Simulation summary

Compound, Space group, Case, Method, Remark, Result, observed
trigonal SiC, P3m1, +1.5% biaxial strain in the (11-20) plane, PBEsol, -, lowest Γ-point phonon frequency excluding acoustic modes (imaginary reported as negative) 161.1 cm-1, -
tetragonal SrMgZnGa2, I-4m2, at 3 GPa, PBEsol, without LO-TO splitting, highest optical phonon frequency at Γ 268 cm-1, -
PbZnS2, Pmn21, on the lattice of HgZnS2, r2SCAN, -, average nearest-neighbour interatomic distance 2.380 Å; ⟨d⟩ from the Pb site to its 4 NNs 2.840 Å, -
tetragonal BaCo2SbAs, I4mm, -, HSE06, -, DOS within ~0.2 eV of EF 0.406 states/eV per atom; shear modulus (VRH average) 48.39 GPa; Young's modulus (Voigt–Reuss–Hill average) 119.2 GPa; elastic tensor component C11 154.6 GPa; elastic tensor component C12 35.62 GPa; elastic tensor component C13 52.61 GPa, -
cubic Cr2Pt, Fd-3m, -, HSE06, -, DOS within ~0.2 eV of EF 0.811 states/eV per atom; shear modulus (VRH average) 90.26 GPa; Young's modulus (Voigt–Reuss–Hill average) 244.6 GPa; elastic tensor component C11 436.6 GPa; elastic tensor component C12 202.9 GPa; elastic tensor component C44 75.88 GPa, -
tetragonal CaRhSiN, P4/nmm, -, PET-OMAD-S (machine-learned potential), -, ΔEf -1.15 eV atom⁻¹, -
rhombohedral AuInTe2, R3m, -, PBEsol, doubtful, ρ(300 K) 114.0 micro-ohm cm, -
full-Heusler Fe2GaV, -, -2.25% biaxial strain in the (001) plane, r2SCAN, -, mass density 8.734 g/cm^3; average nearest-neighbour interatomic distance 2.431 Å; shortest bond length from Ga to its first coordination sphere 2.431 Å; d_max from Ga to its first coordination shell 2.431 Å; strain along the (001) plane normal 1.835 %, -
tetragonal Na2LiGaI4, I4/mmm, -, LDA, doubtful: the cell and its end members may not have kept one structure, formation energy referenced to the I4/mmm phases of Na3GaI4 and Li3GaI4 3.988 meV atom⁻¹, -
SnB2O3Br2, P31m, -, SCAN+rVV10, -, V/N 16.3 Å³/atom, -
tetragonal Ni2AuIn, P4/mmm, -, SCAN, doubtful, mean Fermi speed 3.251 10⁵ m/s, -
orthorhombic Nb6Mo5W, Imm2, -, r2SCAN, -, V/N 16.7 Å³/atom, -
RbSnInBr5Cl, P1, -, HISS, "doubtful: the cells may differ in a second way, such as a distortion that only some of them made, so their differences needn't come from the stated change", V/N 37.5 Å³/atom, -
CaRhCoP2, I-4m2, -, LDA, -, magnetic moment 0.13 Bohr magnetons per atom, -
Ba4SbBr5, Immm, -, PET-OMat-S+D3(BJ) (machine-learned potential), -, Debye characteristic temperature from elastic data 152.0 K, -
orthorhombic TiW2MoSi8, Pmmm, -, PBEsol, -, Debye characteristic temperature from elastic data 653.9 K, -
theta-TaN, P-6m2, -, PBEsol, without LO-TO splitting, highest optical phonon frequency at Γ 555 cm-1, -
KCdSb, P63/mmc, -, rSCAN, -, me* 0.04 m_e, -
trigonal HfTiVN3, P3m1, -0.8% biaxial strain in the (0001) plane, r2SCAN, -, V/N 9.9 Å³/atom, -
triclinic ScAsS2, P1, -, HSE06, -, calculated lowest direct bandgap 2.032 eV, -
tetragonal AgH2N, P-42_1m, -, r2SCAN+D3(BJ), -, mass density 5.654 g/cm^3; average nearest-neighbour interatomic distance 1.387 Å; unit cell dimension a 4.009 Å; c lattice constant 4.529 Å; ⟨d⟩ from the Ag site to its 8 NNs 2.535 Å, -
MgZr4Cu, P4/mmm, -, r2SCAN, -, unit cell dimension a 3.169 Å; c lattice constant 12.71 Å; mass density 5.890 g/cm^3; average nearest-neighbour interatomic distance 2.993 Å, -
monoclinic Ba2ScZrO6, C2/m, on the lattice of Ba2YZrO6, PBEsol, without LO-TO splitting, highest optical phonon frequency at Γ 670 cm-1, -
monoclinic Ba2AgAuO4, C2/m, +3.38% shear strain between [100] and [001], PBE0+SOC, -, calculated Eg 2.81 eV, -
tetragonal HfRuCoP2, I-4m2, -, AM05, -, calculated Eg 0.00 eV, -
tetragonal CuZn2AlS4, I-42m, -, PBEsol, -, directionally averaged hole effective mass (harmonic mean) 0.570 m_e; shear modulus (VRH average) 35.42 GPa; Young's modulus (Voigt–Reuss–Hill average) 93.23 GPa; elastic tensor component C11 112.9 GPa; elastic tensor component C12 68.83 GPa; elastic tensor component C13 70.52 GPa, -
monoclinic Ba4P2FBr, P2/m, -, PBEsol, -, bulk modulus 29 GPa, -
zinc-blende ZnTe, -, +1.5% shear strain between [001] and [110], r2SCAN, -, strain energy 0.676 meV atom⁻¹; stress in shear 0.505 GPa, -
trigonal SnGeSi, P3m1, -1% biaxial strain in the (0001) plane, r2SCAN, -, lowest Γ-point phonon frequency excluding acoustic modes (imaginary reported as negative) 47.68 cm-1, -
TiCuGe, P4/nmm, on the lattice of ZrCuGe, r2SCAN, -, (ρλ)_c 13.68 10⁻¹⁶ Ω m², -
rhombohedral Cd5Zn3Se4Te4, R3m, -, r2SCAN, -, ΔEf -0.63 eV atom⁻¹, -
cubic Ga4P3As, P-43m, -, HSE06, -, calculated Eg 1.95 eV, "GaP0.75As0.25 (alloy, F-43m): band gap = 2.12 eV (300 K, indirect, single-crystal epitaxial film, optical measurement)"